Computed values

[r²SCAN+rVV10] Sr2B6O11 [P-1]: net spin moment = 0.00 μB per atom
[vdW-DF3-opt2] silicon ditelluride (SiTe2) [P63/mmc]: net spin moment = 0.00 μB per atom